amorphous SiO₂ film surface with an areal OH density of 4.1/nm², MoO2Cl2 adsorbed on a full inhibitor layer of pivalic acid (bound by tBuCOOH + OH* → C5H9O2* + H2O; 2.8 per nm²), A = 1.45 nm² per cell
functional: transition-state theory on ωB97M-V//r2SCAN+rVV10
remark: not checked against measurements; one patch of a glass that a learned potential made; the slab has a lower form; with estimated vibrations
Arrhenius activation energy of molecular desorption (400 °C): 0.70 eV
log10 of the rate constant of molecular desorption in s⁻¹ (250 °C): 11.0
log10 of the rate constant of molecular desorption in s⁻¹ (400 °C): 12.5

clean Ru(0001), tetrakis(tert-butoxo)hafnium adsorbed on a full inhibitor layer of pyridine (bound by pyridine → pyridine*; 2.5 per nm²), A = 1.57 nm² per cell
functional: transition-state theory on rev-vdW-DF2//r2SCAN+rVV10
remark: not checked against measurements; with estimated vibrations
Arrhenius activation energy of molecular desorption (250 °C): 0.86 eV
log10 of the rate constant of molecular desorption in s⁻¹ (150 °C): 10.6
log10 of the rate constant of molecular desorption in s⁻¹ (250 °C): 12.6

a-Si₃N₄ with 4.3 NH₂/nm² and 4.3 NH/nm², MoCl5 adsorbed on a full inhibitor layer of butanoic acid (bound by nPrCOOH + NH2* → C4H7O2* + NH3; 4.3 per nm²), A = 1.16 nm² per cell
functional: transition-state theory on optB88-vdW//r2SCAN+rVV10
remark: not checked against measurements; its electronic state is in doubt; one patch of a glass that a learned potential made; the slab has a lower form; with estimated vibrations
Arrhenius activation energy of molecular desorption (400 °C): 0.70 eV
log10 of the rate constant of molecular desorption in s⁻¹ (250 °C): 9.8
log10 of the rate constant of molecular desorption in s⁻¹ (400 °C): 11.3
log10 of the rate constant of molecular desorption in s⁻¹ (550 °C): 12.3

amorphous HfO₂ film surface with an areal OH density of 6.7/nm², tetrakis(dimethylamido)hafnium adsorbed on a full inhibitor layer of 1,2,4-triazole (bound by triazole + OH* → C2H2N3* + H2O; 4.2 per nm²), A = 1.19 nm² per cell
functional: transition-state theory on optB88-vdW//r2SCAN+rVV10
remark: not checked against measurements; one patch of a glass that a learned potential made; with estimated vibrations
Arrhenius activation energy of molecular desorption (250 °C): 1.46 eV
log10 of the rate constant of molecular desorption in s⁻¹ (150 °C): 4.7
log10 of the rate constant of molecular desorption in s⁻¹ (250 °C): 8.0
log10 of the rate constant of molecular desorption in s⁻¹ (350 °C): 10.3

bare Mo(110), tricarbonyl(cycloheptatriene)molybdenum adsorbed on a full inhibitor layer of 3-hexyne (bound by hexyne → C6H9* + ½ H2; 3.3 per nm²), 1.54 nm² cell
functional: transition-state theory on r2SCAN+rVV10
remark: not checked against measurements; with estimated vibrations
Arrhenius activation energy of molecular desorption (250 °C): 0.58 eV
log10 of the prefactor of molecular desorption in s⁻¹ (250 °C): 17.9
log10 of the rate constant of molecular desorption in s⁻¹ (150 °C): 11.0
log10 of the rate constant of molecular desorption in s⁻¹ (250 °C): 12.3

amorphous Al2O3 with 7.2 OH per nm², bis(ethylcyclopentadienyl)ruthenium adsorbed on a full inhibitor layer of acetic acid (bound by AcOH + OH* → C2H3O2* + H2O; 5.4 per nm²), less one molecule per cell,, 1.11 nm² cell
functional: transition-state theory on optB88-vdW//r2SCAN+rVV10
remark: not checked against measurements; one patch of a glass that a learned potential made; the reference layer relaxed to a lower form; the slab has a lower form; with estimated vibrations
Arrhenius activation energy of molecular desorption (250 °C): 1.05 eV
log10 of the rate constant of molecular desorption in s⁻¹ (150 °C): 5.7
log10 of the rate constant of molecular desorption in s⁻¹ (250 °C): 8.1
log10 of the rate constant of molecular desorption in s⁻¹ (350 °C): 9.7

clean W(110), ZrCl4 adsorbed on a full inhibitor layer of aniline (bound by aniline → C6H6N* + ½ H2; 2.0 per nm²), less one molecule per cell,, A = 1.48 nm² per cell
functional: transition-state theory on r2SCAN+rVV10
remark: not checked against measurements; with estimated vibrations
Arrhenius activation energy of molecular desorption (250 °C): 3.73 eV
log10 of the prefactor of molecular desorption in s⁻¹ (250 °C): 17.7
log10 of the rate constant of molecular desorption in s⁻¹ (150 °C): -26.8
log10 of the rate constant of molecular desorption in s⁻¹ (250 °C): -18.2
log10 of the rate constant of molecular desorption in s⁻¹ (350 °C): -12.5

bare TiN(100) slab, tricarbonyl(trimethylenemethane)ruthenium adsorbed on a full inhibitor layer of bis(dimethylamino)dimethylsilane (bound by SiMe2(NMe2)2 → SiC4H12N* + C2H6N*; 1.1 per nm²), less one molecule per cell,, A = 1.78 nm² per cell
functional: transition-state theory on rev-vdW-DF2//r2SCAN+rVV10
remark: not checked against measurements; its electronic state is in doubt; the adsorbed precursor has a lower state, perhaps behind a barrier; with estimated vibrations
Arrhenius activation energy of molecular desorption (250 °C): 0.72 eV
log10 of the rate constant of molecular desorption in s⁻¹ (150 °C): 11.1
log10 of the rate constant of molecular desorption in s⁻¹ (250 °C): 12.7